Calculated properties

With r²SCAN+SOC, we obtain for LuFrS$_{2}$(11$\bar{2}$0) (R$\bar{3}$m) (t$_{film}$ = 9.9 Å) a VBM depth below vacuum of 4.04 eV. Calculations on the (100) surface of RbAgH2Br4 (I222) (9.2 Å film) with HLE16 yield a VBM depth below vacuum of 7.12 eV. With r²SCAN, we obtain for Li$_{2}$RbF$_{3}$(100) (I4/mmm) (t$_{film}$ = 3.9 Å) a VBM depth below vacuum of 7.25 eV. With HSE06, we obtain for Rb$_{4}$CsF$_{5}$(100) (C2/m) (t$_{film}$ = 17.4 Å) a VBM depth below vacuum of 6.46 eV. With HSE12, we obtain for La$_{4}$N$_{2}$O$_{3}$(010) (C2/m) (t$_{film}$ = 3.7 Å) a VBM depth below vacuum of 3.56 eV. Calculations on an isolated sheet of arsenic (P$\bar{3}$m1) (thickness of 2 layers) with HSE06+D3(BJ) yield a VBM depth below vacuum of 5.47 eV. With HSEsol, we obtain for double perovskite NiMnIn$_{2}$O$_{6}$(010) (t$_{film}$ = 5.3 Å) a VBM depth below vacuum of 7.19 eV. Calculations on a (100) film of Fr2SnI4 (about 9 Å thick (on the ordered crystal's own axes)) with TASK yield a VBM depth below vacuum of 4.60 eV. With vdW-DF3-opt2, we obtain for Cd$_{4}$PbTe$_{5}$(100) (Imm2) (t$_{film}$ = 9.2 Å) a VBM depth below vacuum of 5.17 eV. Calculations on an isolated sheet of PtSn$_{2}$S$_{4}$Se$_{2}$ (Cm) (thickness of 2 layers) with rev-vdW-DF2 (remark: doubtful) yield a VBM depth below vacuum of 6.27 eV. Calculations on MgLiBN$_{2}$(100) (I$\bar{4}$m2) (t$_{film}$ = 11.3 Å) with PBEsol yield a VBM depth below vacuum of 4.84 eV. Calculations on GaLiK$_{2}$As$_{2}$(110) (Cmce) (t$_{film}$ = 14.4 Å) with PBEsol yield a VBM depth below vacuum of 3.44 eV. Calculations on AlGaNSb(010) (Cc) (t$_{film}$ = 3.7 Å) with PBEsol yield a VBM depth below vacuum of 5.23 eV. With HSE12s, we obtain for CuMgP(11$\bar{2}$0) (P6$_{3}$mc) (t$_{film}$ = 9.9 Å) (remark: doubtful: the cells may differ in a second way, such as a distortion that only some of them made, so their differences needn't come from the stated change) a VBM depth below vacuum of 4.29 eV. Calculations on an isolated sheet of Ge$_{3}$S$_{2}$I$_{2}$ (C2/m) (1L) with HISS+SOC yield a VBM depth below vacuum of 5.89 eV. With PBEsol, we obtain for a sheet of PdTeO3 (P21/m) (1 layer) a VBM depth below vacuum of 4.41 eV.